Calculated properties

## α-cristobalite SiO2(101) with 4.9 single silanols per nm², reaction O-SiH2(NEt2)* + H2 → O-SiH3* + HNEt2 (co-reactant's ligand exchange; following O-H* + SiH2(NEt2)2 → O-SiH2(NEt2)* + HNEt2; the grafted Si is bonded to one O of the surface), 1.63 nm² cell
transition-state theory on HSE06-D3(BJ)//r2SCAN+rVV10 with a CCSD(T) cluster correction results
remark: r2SCAN+rVV10 missed its lab check on barriers; a lower path may exist
log10(r/s⁻¹) per free site from the gas at 1 Torr and 100 °C: -24.1
log10(r/s⁻¹) per free site from the gas at 1 Torr and 200 °C: -18.2
log10(r/s⁻¹) per free site from the gas at 1 Torr and 300 °C: -14.3
log10(r/s⁻¹) per free site from the gas at 1 Torr and 400 °C: -11.6